According to PET-OMat-S (machine-learned potential), NiCoFe3 in Cmcm, No. 63 (remark: doubtful: the cell and its end members may not have kept one structure) has an enthalpy of mixing ΔH_mix from the Fmmm end members Fe3Co2 and Fe3Ni2 of 43.61 meV atom⁻¹.